Ir₂Pb₃ [P3̄m1, no. 164]
functional: HSE06 hybrid DFT
remark: doubtful: it relaxed to a cell whose proportions differ from the given one's by over 8%
calculated energy band gap: 0.00 eV

ordered CdSe₀.₅S₀.₅ [P3m1, no. 156], m/n superlattice, m = 2, n = 2
functional: DD-RSH-CAM
calculated energy band gap: 1.91 eV

MgCdGe2P4 [R3m], 2 + 2 superlattice
functional: HSE06 hybrid DFT
calculated energy band gap: 0.00 eV

NbNiPt [Pmmn], 2 + 2 superlattice
functional: BLYP
calculated energy band gap: 0.00 eV

MoPt3 [Pm-3m]
functional: vdW-DF-cx
calculated energy band gap: 0.00 eV

Ni₂Ga₂Al [P3̄m1, no. 164]
functional: HSE12s
calculated energy band gap: 0.00 eV

Ag₂SnAsP [P2/c, no. 13], m/n superlattice, m = 2, n = 2
functional: r2SCAN meta-GGA
calculated energy band gap: 0.00 eV

MnGaB [C2/m]
functional: PBEsol+DMFT
calculated energy band gap: 0.00 eV

ordered Sn₀.₁₂₅Ge₀.₁₂₅Si₀.₇₅ [I4̄, no. 82], m/n superlattice, m = 3, n = 3
functional: DFT (PBEsol)
calculated energy band gap: 0.34 eV

Ti₄Fe₂IrRh [P4/nmm, no. 129], m/n superlattice, m = 2, n = 2
functional: r2SCAN meta-GGA
calculated energy band gap: 0.00 eV

VMoWSi₃C₆ [P3m1, no. 156], m/n superlattice, m = 1, n = 1
functional: SCAN
calculated energy band gap: 0.00 eV

MnAsTe₂ [R3̄m, no. 166], m/n superlattice, m = 1, n = 1
functional: DFT (PBEsol)
calculated energy band gap: 0.00 eV

WAs [Pnma]
functional: rSCAN
calculated energy band gap: 0.00 eV

C15 TaV₂ [Fd3̄m, no. 227]
functional: HSE06 hybrid DFT
calculated energy band gap: 0.00 eV
lab value: band gap 0 eV (C-15, a metal, no gap)

Y₂CuAgO₄ [P3̄m1, no. 164], m/n superlattice, m = 2, n = 2
functional: HSE06 hybrid DFT
calculated energy band gap: 3.31 eV

Ag4InGa [C2/m], 2 + 2 superlattice
functional: HSEsol
calculated energy band gap: 0.00 eV

MgZnSe2 [P-421m], 2 + 2 superlattice
functional: HSE12
calculated energy band gap: 3.39 eV

MoPtSi [Pnma, no. 62]
functional: WC
calculated energy band gap: 0.00 eV

Ni₃GaTe₂, sheet, two monolayers stacked with a 180° twist, tellurium above nickel
functional: rVV10
calculated energy band gap: 0.00 eV

ordered Si₀.₅Ge₀.₅ [P2₁, no. 4], m/n superlattice, m = 4, n = 4
functional: HSE06 hybrid DFT
calculated energy band gap: 1.46 eV
lab value: Si0.5Ge0.5 (alloy, amorphous): optical gap 1.43 eV (film, hydrogenated a-Si,Ge:H, about 50 at.% Ge, magnetron sputtered, Tauc plot)

CoNiPdInSb [Pmm2, no. 25], m/n superlattice, m = 1, n = 1
functional: PBEsol+DMFT
calculated energy band gap: 0.00 eV

Te₂As₂S, sheet, bilayer, parallel stacking, Te over S
functional: HSE06+D3
calculated energy band gap: 1.20 eV

Sr₂La₂CoRh [Amm2, no. 38], m/n superlattice, m = 1, n = 1
functional: AM05
calculated energy band gap: 0.00 eV

NiPtGe₄ [P2₁2₁2, no. 18], m/n superlattice, m = 2, n = 2
functional: HSE06 hybrid DFT
calculated energy band gap: 0.00 eV